Within r2SCAN+rVV10, CsMnFeTe3 (C2221, No. 20) is found to have an atomic volume of 34.1 Å3/atom.